Calculated properties

Within r2SCAN+rVV10, PdLaBaS₃ (Cmcm, No. 63) is found to have a La quadrupolar coupling magnitude of 13.0 MHz and a highest-frequency La NQR line of 2.67 MHz.
Within r²SCAN, Pt₂FeZr (P4/mmm, No. 123) is found to have a real part of the relative permittivity at 633 nm of 8.6 and a dielectric loss factor ε″ at 633 nm wavelength of 33.